Task: estimate the r2SCAN+rVV10 result for C₃H₇NO₂ [P2₁2₁2₁].
Answer: Bader volume averaged over C sites 7.5 Å3, Bader volume averaged over H sites 4.9 Å3, Bader volume averaged over O sites 17.7 Å3 and Bader volume averaged over N sites 10.5 Å3

Q: What does r2SCAN+rVV10 give for AgCaScTe₃ [Cmcm]?
A: The effective mass of electrons along the crystallographic a axis is 0.35 m_e, the electron m* (∥ b) is 1.9 m_e and the m_e* along c is 2.0 m_e.

Task: estimate the r2SCAN meta-GGA result for AgGa₆ [P4/mmm].
Answer: real part of the dielectric constant at a wavelength of 633 nm -39 and Im(ε) at 633 nm 44

Q: What does r2SCAN meta-GGA give for Cr₃S₆Tl₂ [C2/m]?
A: The average volume per atom is 21 Å³ per atom.

Task: estimate the r2SCAN meta-GGA result for CaHfNi₄Si₄ [P4/mmm].
Answer: occupation n_5d per Hf atom 3.1, occupied Hf 5d band center relative to the Fermi level -2.86 eV, occupation n_3d per Ni atom 8.9, occupied Ni 3d band center relative to the Fermi level -2.54 eV, occupation n_3p per Si atom 3.2 and occupied Si 3p band center relative to the Fermi level -3.90 eV

Task: estimate the r2SCAN meta-GGA result for C₃CrSc₂ [Pbam].
Answer: m(Cr) 1.04 μB

Task: estimate the HSE06 hybrid DFT result for Cs3Y2PuTe6 [C2/m].
Answer: calculated energy band gap 1.7 eV

Task: estimate the r2SCAN+rVV10 result for ClH₂O₂Yb [P2₁/m].
Answer: band gap pressure coefficient 39.7 meV/GPa, calculated ∂E_g/∂(ln V) -2.33 eV, calculated rate of change of the minimum vertical gap with the natural logarithm of volume -2.41 eV, d ln μ/d ln V of the magnetic moment μ -0.01 and bulk modulus 58.7 GPa

Q: What does r2SCAN meta-GGA give for Ag₂AlCa [Pnma]?
A: The occupation n_4d per Ag atom is 9.8, the occupied Ag 4d band center relative to the Fermi level is -5.33 eV, the occupation n_3p per Al atom is 3.0 and the occupied Al 3p band center relative to the Fermi level is -2.41 eV.

Task: estimate the r2SCAN meta-GGA result for CaAcAsH2 [Cmcm].
Answer: centre of gravity of the occupied As 4p states with respect to the top of the valence band -1.91 eV, occupation n_1s per H atom 1.2 and centre of gravity of the occupied H 1s states with respect to the top of the valence band -4.18 eV

Task: estimate the HSE06 hybrid DFT result for HfNa₄Pu₃S₈ [R3̄m].
Answer: calculated energy band gap 0.0 eV

Q: What does r2SCAN meta-GGA give for MnMoRh₂ [I4/mmm]?
A: The Bader volume averaged over Mo sites is 13.8 Å3, the Bader volume averaged over Mn sites is 10.5 Å3 and the Bader volume averaged over Rh sites is 16.1 Å3.

Q: What does r2SCAN+rVV10 give for C₁₆H₂₀CuMo₆N₆O₂₂ [P1̄]?
A: The total magnetic moment per atom is 0.0 μ_B/atom.

Q: What does r2SCAN meta-GGA give for Ag₃Al₇ [P1̄]?
A: The formation enthalpy is 0.0 eV per atom.

Task: estimate the r2SCAN meta-GGA result for Ni₁₂Pt₂Si₇ [P6̄].
Answer: DOS at E_F with SOC 0.38 per eV per atom and cohesive energy with SOC 5.15 eV per atom

Task: estimate the r2SCAN meta-GGA result for Sc4Sn2CN [P-3m1].
Answer: modulus of elasticity in shear 74.3 GPa, elastic modulus (E) 181 GPa, transverse contraction ratio 0.22, crystal density 5.24 g/cm^3, bulk modulus 108 GPa and universal anisotropy index (5G_V/G_R + K_V/K_R − 6) 0.03

Task: estimate the r2SCAN meta-GGA result for Mg6ZnAl2 [P-62m].
Answer: DOS at the Fermi level 0.45 per eV per atom

Task: estimate the r2SCAN meta-GGA result for GaMgNi [Imma].
Answer: Ni–Ga nearest-neighbor distance 2.46 Å and Mg–Ni nearest-neighbor distance 2.77 Å

Task: estimate the r2SCAN meta-GGA result for CuIn₄Sr [Cmcm].
Answer: absorptive part of the interband relative permittivity at 3 eV 10 and absorptive part of the interband relative permittivity at 5 eV 3.7

Task: estimate the r2SCAN meta-GGA result for Ba₁₂In₇Mg [R3̄].
Answer: spontaneous magnetization 0.036 T and P(E_F) -44 %

Task: estimate the r2SCAN+rVV10 result for C8H6CrO4 [P-1].
Answer: modulus of elasticity in shear 4.7 GPa, elastic modulus (E) 12.4 GPa, transverse contraction ratio 0.31, crystal density 1.75 g/cm^3, bulk modulus 11.0 GPa and universal anisotropy index (5G_V/G_R + K_V/K_R − 6) 2.6

Task: estimate the r2SCAN+rVV10 result for PSiTe₂Y₄ [P2/m] (remark: metallic, and in good metals electrons carry most of the heat).
Answer: bulk-to-shear modulus ratio 1.52, longitudinal speed of sound 5.10 km s⁻¹, shear-wave speed c_s 3.02 km s⁻¹, Debye-averaged speed of sound 3.35 km s⁻¹, Debye temperature θ_D 335 K and lower limit of lattice thermal conductivity 0.70 W/m-K

Q: What does r2SCAN+rVV10 give for Tl2TiS4 [Pbca]?
A: The convex hull distance ΔE_hull is 0.0 meV/atom, the crystal binding energy relative to isolated atoms is 4.00 eV per atom, the crystal density is 5.82 g/cm^3 and the DFT+SOC formation energy is -0.827 eV per atom.

Q: What does r2SCAN meta-GGA give for Ba₃Na₂Pd [Cmmm]?
A: The formation enthalpy is -0.2 eV per atom.

Task: estimate the r2SCAN meta-GGA result for Eu₂MgO₆Re [P2₁/c].
Answer: Eu 5d contribution to N(E_F) in states per eV per Eu atom 0.054, Eu 4f contribution to N(E_F) in states per eV per Eu atom 2.43, Re 5d contribution to N(E_F) in states per eV per Re atom 1.13 and O 2p contribution to N(E_F) in states per eV per O atom 0.15

Task: estimate the r2SCAN+rVV10 result for C5H8O5 [C2].
Answer: density of states effective mass for electrons 13 m_e, N_C (300 K) 1.2e+21 cm^-3, E_CB2 − E_CB1 0.01 eV, effective mass (holes) 6.0 m_e, effective hole mass for density of states calculations 4.8 m_e and hole effective density of states (Nv) at room temperature 2.7e+20 cm^-3

Task: estimate the r2SCAN+rVV10 result for Ca₂GaNi [R3m].
Answer: real part of the dielectric constant at a wavelength of 633 nm -6.5 and Im(ε) at 633 nm 8.0

Task: estimate the r2SCAN+U shifted to the HSE06 gap result for KO₇Si₂U [P4/mbm].
Answer: n_o(589 nm) 1.69 and refractive index along the c axis at 589 nm 1.76

Task: estimate the r2SCAN meta-GGA result for AuCo₂Zr₂ [P4/mbm].
Answer: DOS at E_F with SOC 0.62 per eV per atom

Q: What does r2SCAN meta-GGA give for Co₅CuS₈ [F4̄3m]?
A: The ⟨q_Bader⟩(Cu) is 0.59 e, the ⟨q_Bader⟩(Co) is 0.80 e and the ⟨q_Bader⟩(S) is -0.58 e.

Q: What does r2SCAN meta-GGA give for Be₂H₈LiY [P3̄m1]?
A: The Bader volume averaged over Li sites is 3.6 Å3, the Bader volume averaged over Y sites is 14.0 Å3, the Bader volume averaged over Be sites is 2.1 Å3 and the Bader volume averaged over H sites is 11.3 Å3.

Task: estimate the r2SCAN+rVV10 result for AuCs₂CuI₆ [I4/mmm].
Answer: hole effective mass in the ab plane 0.25 m_e and effective hole mass along the crystallographic c axis 2.7 m_e